Calculated properties

A Zn atom (bonded to 4 O; to 5 O without the defect; 3.67 Å from the defect) at interstitial H (charge -1; as H on metal; nearest metals Zn at 1.6 Å, Zn at 1.6 Å, Zn at 2.6 Å, Zn at 2.7 Å and Zn at 2.9 Å) in a-In-Zn-O (cation ratio In:Zn = 1:5) was studied in HSE06 on r2SCAN geometries (remark: such values missed their lab check; a learned potential made the glass; the structure isn't a minimum in HSE06; usually not the lowest form at this charge; includes a lasting rearrangement of the glass), where its ⁶⁷Zn C_Q equals -7.4 MHz. Within HSE06 on r2SCAN geometries, a Zn atom (bonded to 4 O at 1.87 to 2.09 Å) in a-Ga-Zn-O (cation ratio Ga:Zn = 1:5) (pristine, quenched model 7) (remark: such values missed their lab check; a learned potential made the glass) is found to have a ⁶⁷Zn C_Q of -27.2 MHz.